Calculated properties

## one fluorine atom introduced into the amorphous WN structure, averaged over cells, excluding ZPE
r2SCAN results
remark: not checked against measurements; a cell of the glass isn't fully settled; a learned potential made the glass
incorporation energy per atom at the most stable site (F2 gas reference): -2.82 eV

## one fluorine atom introduced into the amorphous Ti35Si22N43 structure, in one cell, at the most stable site, with nearby atoms Ti 2.02, Ti 2.02, N 2.59 Å away, without zero-point energy
RPBE on rescaled r2SCAN geometries results
remark: not checked against measurements; a learned potential made the glass
incorporation energy per atom at the most stable site (F2 gas reference): -3.63 eV

## one fluorine atom introduced into the amorphous Ti35Al15N50 structure, in one cell, at the most stable site, with nearby atoms Al 1.81, Ti 2.05, N 2.52 Å away, without zero-point energy
r2SCAN results
remark: not checked against measurements; a most stable site has a host atom moved to another place, and a lower one may have been missed; a learned potential made the glass
incorporation energy per atom at the most stable site (F2 gas reference): -4.79 eV

## one carbon atom introduced into the amorphous Ti42Si8N50 structure, in one cell, at the most stable site, with nearby atoms Si 1.84, Si 1.91, Ti 2.16, Ti 2.28, Ti 2.31, Ti 2.39 Å away, without zero-point energy
PBEsol on rescaled r2SCAN geometries results
remark: not checked against measurements; a learned potential made the glass
solution energy at the most stable site (per atom, from diamond): -1.11 eV

## one fluorine atom introduced into the amorphous Ta36Si14N50 structure, in one cell, at the most stable site, with nearby atoms Ta 2.07, Ta 2.09, N 2.49 Å away, without zero-point energy
r2SCAN results
remark: not checked against measurements; a learned potential made the glass
incorporation energy per atom at the most stable site (F2 gas reference): -4.24 eV

## one chlorine atom introduced into the amorphous MoN structure, in one cell, at the most stable site, with nearby atoms Mo 2.54, Mo 2.58, Mo 2.58, N 2.91 Å away, without zero-point energy
r2SCAN results
remark: not checked against measurements; a site's energy may be too low, if the glass itself settled; a most stable site has a host atom moved to another place, and a lower one may have been missed; a learned potential made the glass
incorporation energy per atom at the most stable site (Cl2 gas reference): -1.45 eV

## one oxygen atom introduced into the amorphous Ta50Si20N30 structure, energetically most favourable site in one cell, with tantalum neighbours 2.04, 2.13, 2.22 and 2.43 Å away, ZPVE omitted
RPBE on rescaled r2SCAN geometries results
remark: not checked against measurements; the glass itself settled at a site, which makes this unsure; a learned potential made the glass
solution energy per atom at the energetically most favourable site, relative to spin-triplet O2(g): -2.64 eV

## one chlorine atom introduced into the amorphous Ru50Ta50 structure, averaged over cells, excluding ZPE
PBEsol on rescaled r2SCAN geometries results
remark: not checked against measurements; a site's energy may be too low, if the glass itself settled; a learned potential made the glass
incorporation energy per atom at the most stable site (Cl2 gas reference): 0.56 eV

## one chlorine atom introduced into the amorphous Ti35Si22N43 structure, in one cell, at the most stable site, with nearby atoms Ti 2.51, Ti 2.56, Ti 2.70, Ti 3.05, Ti 3.09 Å away, without zero-point energy
RPBE on rescaled r2SCAN geometries results
remark: not checked against measurements; the glass itself settled at a site, which makes this unsure; a most stable site has a host atom moved to another place, and a lower one may have been missed; a learned potential made the glass
incorporation energy per atom at the most stable site (Cl2 gas reference): -2.13 eV

## one carbon atom introduced into the amorphous Ta2N structure, in one cell, at the most stable site, with nearby atoms Ta 2.12, Ta 2.16, Ta 2.18, Ta 2.20, Ta 2.27, Ta 2.42 Å away, without zero-point energy
RPBE on rescaled r2SCAN geometries results
remark: not checked against measurements; a learned potential made the glass
solution energy at the most stable site (per atom, from diamond): -0.99 eV

## one fluorine atom introduced into the amorphous Ta2N structure, most favorable site in a single supercell, 2.15, 2.19 and 2.26 Å from nearby Ta atoms, zero-point energy not included
r2SCAN results
remark: not checked against measurements; a learned potential made the glass
incorporation energy per atom at the most stable site (F2 gas reference): -3.52 eV

## one oxygen atom introduced into the amorphous Ta36Si14N50 structure, averaged over cells, excluding ZPE
r2SCAN results
remark: not checked against measurements; the glass itself settled at a site, which makes this unsure; a cell of the glass isn't fully settled; a learned potential made the glass
solution energy per atom at the energetically most favourable site, relative to spin-triplet O2(g): -4.20 eV

## one hydrogen atom introduced into the amorphous Ta36Si14N50 structure, in one cell, at the most stable site, with nearby atoms Ta 1.83, Ta 1.90, N 2.24 Å away, without zero-point energy
r2SCAN results
remark: not checked against measurements; a learned potential made the glass
incorporation energy per atom at the most stable site (H2 gas reference): -0.59 eV

## an extra O atom in amorphous Ru50Ta50, mean over cells, without zero-point energy
r2SCAN results
remark: not checked against measurements; a learned potential made the glass
solution energy per atom at the energetically most favourable site, relative to spin-triplet O2(g): -3.44 eV

## an extra Cl atom in amorphous TaN, in one cell, at the most stable site, with nearby atoms Ta 2.45, Ta 2.53, N 2.58, N 2.74, Ta 2.75, N 2.76, Ta 2.78 Å away, without zero-point energy
PBEsol on rescaled r2SCAN geometries results
remark: not checked against measurements; a learned potential made the glass
incorporation energy per atom at the most stable site (Cl2 gas reference): -1.17 eV

## one oxygen atom introduced into the amorphous TiSi structure, averaged over cells, excluding ZPE
PBEsol on rescaled r2SCAN geometries results
remark: not checked against measurements; a site's energy may be too low, if the glass itself settled; a most stable site has a host atom moved to another place, and a lower one may have been missed; a learned potential made the glass
solution energy per atom at the energetically most favourable site, relative to spin-triplet O2(g): -3.93 eV

## one oxygen atom introduced into the amorphous Ir45Ta55 structure, energetically most favourable site in one cell, with tantalum neighbours 2.05, 2.07, 2.08 and 2.10 Å away, ZPVE omitted
RPBE on rescaled r2SCAN geometries results
remark: not checked against measurements; a learned potential made the glass
solution energy per atom at the energetically most favourable site, relative to spin-triplet O2(g): -2.77 eV

## an extra O atom in amorphous W4N, in one cell, at the most stable site, with nearby atoms W 2.05, W 2.06, W 2.10, W 2.16 Å away, without zero-point energy
RPBE on rescaled r2SCAN geometries results
remark: not checked against measurements; a learned potential made the glass
solution energy per atom at the energetically most favourable site, relative to spin-triplet O2(g): -2.37 eV

## one oxygen atom introduced into the amorphous Ta50N32O18 structure, energetically most favourable site in one cell, with tantalum neighbours 1.95, 2.05, 2.19 and 2.44 Å away, ZPVE omitted
PBEsol on rescaled r2SCAN geometries results
remark: not checked against measurements; a learned potential made the glass
solution energy per atom at the energetically most favourable site, relative to spin-triplet O2(g): -3.69 eV

## an extra H atom in amorphous Ti42Si8N50, in one cell, at the most stable site, with nearby atoms Ti 1.91, Ti 1.94, Ti 2.16 Å away, without zero-point energy
PBEsol on rescaled r2SCAN geometries results
remark: not checked against measurements; a learned potential made the glass
incorporation energy per atom at the most stable site (H2 gas reference): -0.78 eV